{"compound": "HfI₄-adsorbed hydroxylated m-ZrO₂ (1̄11) surface, 4.5 bridging OH groups/nm²", "system": "coverage 0.75 per nm², intact", "method": "r²SCAN+rVV10", "remark": "a bond of the surface opens", "deformation energy of the surface [eV]": 2.21, "deformation energy of the adsorbate [eV]": 2.14, "interaction energy of the deformed adsorbate and surface [eV]": -7.65, "nonlocal dispersion term of the adsorption energy [eV]": -0.76, "zero-point energy change on adsorption [eV]": 0.02, "highest harmonic wavenumber of the adsorbate [cm-1]": 169}
{"compound": "CF₂ adsorption complex on an isolated two-dimensional WS₂ single layer", "system": "coverage 0.72 per nm², intact", "method": "r²SCAN+rVV10", "deformation energy of the surface [eV]": 0.00, "deformation energy of the adsorbate [eV]": 0.00, "interaction energy of the deformed adsorbate and surface [eV]": -0.18, "nonlocal dispersion term of the adsorption energy [eV]": -0.12, "zero-point energy change on adsorption [eV]": 0.02, "highest harmonic wavenumber of the adsorbate [cm-1]": 1194}
{"compound": "atomic hydrogen adsorbed on the clean (111) facet of Cu", "system": "coverage 1.14 per nm²", "method": "r²SCAN+rVV10", "deformation energy of the surface [eV]": 0.02, "interaction energy of the deformed adsorbate and surface [eV]": -2.71, "nonlocal dispersion term of the adsorption energy [eV]": -0.03, "zero-point energy change on adsorption [eV]": 0.17, "highest harmonic wavenumber of the adsorbate [cm-1]": 1077}
{"compound": "HF on the 2×1 reconstructed Si(100) surface terminated by one Br per dimer atom", "system": "coverage 0.85 per nm², intact", "method": "r²SCAN+rVV10", "deformation energy of the surface [eV]": 0.06, "deformation energy of the adsorbate [eV]": 0.02, "interaction energy of the deformed adsorbate and surface [eV]": -0.33, "nonlocal dispersion term of the adsorption energy [eV]": -0.13, "zero-point energy change on adsorption [eV]": 0.05, "highest harmonic wavenumber of the adsorbate [cm-1]": 3571}
{"compound": "TiI₄ adsorption complex on Si₀.₅Ge₀.₅(100)-(2x1) at an hydrogen coverage of one atom per dimer atom", "system": "coverage 0.82 per nm², intact", "method": "r²SCAN+rVV10", "remark": "one random arrangement of the alloy", "deformation energy of the surface [eV]": 0.01, "deformation energy of the adsorbate [eV]": 0.00, "interaction energy of the deformed adsorbate and surface [eV]": -0.50, "nonlocal dispersion term of the adsorption energy [eV]": -0.39, "zero-point energy change on adsorption [eV]": 0.01, "highest harmonic wavenumber of the adsorbate [cm-1]": 329}
{"compound": "NMe3 adsorbed on bare C54-TiSi2(001)", "system": "coverage 0.64 per nm², intact", "method": "r²SCAN+rVV10", "remark": "the thin slab distorts; the surface is metastable, as it has a lower form", "deformation energy of the surface [eV]": 0.15, "deformation energy of the adsorbate [eV]": 0.07, "interaction energy of the deformed adsorbate and surface [eV]": -1.51, "nonlocal dispersion term of the adsorption energy [eV]": -0.35}
{"compound": "PMe3 adsorbed on hydroxylated α-Al2O3(0001), with 15.3 bridging OH per nm²", "system": "coverage 0.73 per nm², intact", "method": "r²SCAN+rVV10", "deformation energy of the surface [eV]": 0.04, "deformation energy of the adsorbate [eV]": 0.01, "interaction energy of the deformed adsorbate and surface [eV]": -0.68, "nonlocal dispersion term of the adsorption energy [eV]": -0.28}
{"compound": "RuO₄ adsorbed on fluorinated monoclinic HfO₂(001) with 7.6 bridging F per nm²", "system": "coverage 0.95 per nm², intact", "method": "r²SCAN+rVV10", "remark": "one of several forms of this termination; the surface is metastable, as it has a lower form", "deformation energy of the surface [eV]": 0.15, "deformation energy of the adsorbate [eV]": 0.05, "interaction energy of the deformed adsorbate and surface [eV]": -1.05, "nonlocal dispersion term of the adsorption energy [eV]": -0.31, "zero-point energy change on adsorption [eV]": 0.02, "highest harmonic wavenumber of the adsorbate [cm-1]": 995}
{"compound": "Hf(OtBu)4 adsorbed on 4H-SiC(0001), with one OH on each top Si atom", "system": "coverage 0.56 per nm², intact", "method": "r²SCAN+rVV10", "remark": "an idealized termination", "deformation energy of the surface [eV]": 0.01, "deformation energy of the adsorbate [eV]": 0.01, "interaction energy of the deformed adsorbate and surface [eV]": -0.88, "nonlocal dispersion term of the adsorption energy [eV]": -0.69}
{"compound": "GaEt3 adsorbed on α-cristobalite SiO2(101) with 4.9 single silanols per nm²", "system": "coverage 0.61 per nm², intact", "method": "r²SCAN+rVV10", "deformation energy of the surface [eV]": 0.14, "deformation energy of the adsorbate [eV]": 0.12, "interaction energy of the deformed adsorbate and surface [eV]": -1.26, "nonlocal dispersion term of the adsorption energy [eV]": -0.43}
{"compound": "SiH3(NMe2) adsorbed on bare bixbyite In2O3(111)", "system": "coverage 0.56 per nm², intact", "method": "r²SCAN+rVV10", "remark": "partly dissociated, with a bond stretched by over 18%; at best metastable, as a reacted form is lower in r2SCAN+rVV10", "deformation energy of the surface [eV]": 0.78, "deformation energy of the adsorbate [eV]": 2.80, "interaction energy of the deformed adsorbate and surface [eV]": -5.16, "nonlocal dispersion term of the adsorption energy [eV]": -0.49}
{"compound": "C2H6 adsorbed on bare bixbyite Y2O3(111)", "system": "coverage 0.52 per nm², intact", "method": "r²SCAN+rVV10", "deformation energy of the surface [eV]": 0.01, "deformation energy of the adsorbate [eV]": 0.01, "interaction energy of the deformed adsorbate and surface [eV]": -0.52, "nonlocal dispersion term of the adsorption energy [eV]": -0.22}
{"compound": "HfCl₄ on a fluorinated rutile TiO₂(110) slab with 5.2 terminal and 5.2 bridging F per square nanometre", "system": "coverage 0.87 per nm², intact", "method": "r²SCAN+rVV10", "remark": "the surface is metastable, as it has a lower form", "deformation energy of the surface [eV]": 2.01, "deformation energy of the adsorbate [eV]": 1.60, "interaction energy of the deformed adsorbate and surface [eV]": -4.33, "nonlocal dispersion term of the adsorption energy [eV]": -0.48, "zero-point energy change on adsorption [eV]": 0.03, "highest harmonic wavenumber of the adsorbate [cm-1]": 387}
{"compound": "CH₄ on an otherwise clean Rh(111) surface", "system": "coverage 1.01 per nm², intact", "method": "r²SCAN+rVV10", "deformation energy of the surface [eV]": 0.00, "deformation energy of the adsorbate [eV]": 0.00, "interaction energy of the deformed adsorbate and surface [eV]": -0.21, "nonlocal dispersion term of the adsorption energy [eV]": -0.14, "zero-point energy change on adsorption [eV]": 0.00, "highest harmonic wavenumber of the adsorbate [cm-1]": 3135}
{"compound": "HexSH adsorbed on bare Cu2O(111)", "system": "coverage 0.81 per nm², intact", "method": "r²SCAN+rVV10", "deformation energy of the surface [eV]": 0.51, "deformation energy of the adsorbate [eV]": 0.15, "interaction energy of the deformed adsorbate and surface [eV]": -2.77, "nonlocal dispersion term of the adsorption energy [eV]": -0.60}
{"compound": "WCl6 adsorbed on a free monolayer of MoS2", "system": "coverage 0.72 per nm², intact", "method": "r²SCAN+rVV10", "deformation energy of the surface [eV]": 0.00, "deformation energy of the adsorbate [eV]": 0.00, "interaction energy of the deformed adsorbate and surface [eV]": -0.52, "nonlocal dispersion term of the adsorption energy [eV]": -0.38}
{"compound": "SF6 adsorbed on bare Co(0001)", "system": "coverage 1.19 per nm², intact", "method": "r²SCAN+rVV10", "remark": "at best metastable, as a reacted form is lower in r2SCAN+rVV10", "deformation energy of the surface [eV]": 0.00, "deformation energy of the adsorbate [eV]": 0.00, "interaction energy of the deformed adsorbate and surface [eV]": -0.28, "nonlocal dispersion term of the adsorption energy [eV]": -0.23}
{"compound": "N2 adsorbed on Mo(110), with half a layer of O in threefold hollows (2×1)", "system": "coverage 0.89 per nm², intact", "method": "r²SCAN+rVV10", "deformation energy of the surface [eV]": 0.19, "deformation energy of the adsorbate [eV]": 0.01, "interaction energy of the deformed adsorbate and surface [eV]": -0.56, "nonlocal dispersion term of the adsorption energy [eV]": -0.17, "zero-point energy change on adsorption [eV]": 0.05, "highest harmonic wavenumber of the adsorbate [cm-1]": 2228}
{"compound": "PCl₃ on an otherwise clean Ru(0001) surface", "system": "coverage 0.99 per nm², intact", "method": "r²SCAN+rVV10", "remark": "at best metastable, as a reacted form is lower in r2SCAN+rVV10", "deformation energy of the surface [eV]": 0.19, "deformation energy of the adsorbate [eV]": 0.37, "interaction energy of the deformed adsorbate and surface [eV]": -3.15, "nonlocal dispersion term of the adsorption energy [eV]": -0.57, "zero-point energy change on adsorption [eV]": 0.01, "highest harmonic wavenumber of the adsorbate [cm-1]": 529}
{"compound": "dimethylaluminum chloride on clean In₀.₅Ga₀.₅As(110)", "system": "coverage 0.69 per nm², intact", "method": "r²SCAN+rVV10", "remark": "the alloy is an ordered stand-in", "deformation energy of the surface [eV]": 0.28, "deformation energy of the adsorbate [eV]": 0.71, "interaction energy of the deformed adsorbate and surface [eV]": -2.67, "nonlocal dispersion term of the adsorption energy [eV]": -0.35}
{"compound": "GaEt3 adsorbed on AlN(0001), with NH2 on three in four of the top Al atoms and NH3 on the rest", "system": "coverage 1.00 per nm², intact", "method": "r²SCAN+rVV10", "remark": "the slab has an unscreened polarization field", "deformation energy of the surface [eV]": 0.22, "deformation energy of the adsorbate [eV]": 0.40, "interaction energy of the deformed adsorbate and surface [eV]": -1.52, "nonlocal dispersion term of the adsorption energy [eV]": -0.55}
{"compound": "SiH₄ on O-terminated TiN(111), with 1 ML O in the next-layer N sites and 1/3 of the O atoms capped by H", "system": "coverage 1.08 per nm², intact", "method": "r²SCAN+rVV10", "remark": "an idealized termination", "deformation energy of the surface [eV]": 0.00, "deformation energy of the adsorbate [eV]": 0.01, "interaction energy of the deformed adsorbate and surface [eV]": -0.32, "nonlocal dispersion term of the adsorption energy [eV]": -0.17, "zero-point energy change on adsorption [eV]": 0.04, "highest harmonic wavenumber of the adsorbate [cm-1]": 2243}
{"compound": "atomic F adsorbed on hydroxylated hexagonal La2O3(0001), with 10.0 OH per nm²", "system": "coverage 0.83 per nm²", "method": "r²SCAN+rVV10", "remark": "one of several forms of this termination; the surface is metastable, as it has a lower form", "deformation energy of the surface [eV]": 1.88, "interaction energy of the deformed adsorbate and surface [eV]": -5.37, "nonlocal dispersion term of the adsorption energy [eV]": -0.10, "zero-point energy change on adsorption [eV]": 0.04, "highest harmonic wavenumber of the adsorbate [cm-1]": 308}
{"compound": "CH2F2 adsorbed on bare NiAl(110)", "system": "coverage 1.08 per nm², intact", "method": "r²SCAN+rVV10", "deformation energy of the surface [eV]": 0.00, "deformation energy of the adsorbate [eV]": 0.00, "interaction energy of the deformed adsorbate and surface [eV]": -0.25, "nonlocal dispersion term of the adsorption energy [eV]": -0.14, "zero-point energy change on adsorption [eV]": 0.01, "highest harmonic wavenumber of the adsorbate [cm-1]": 3104}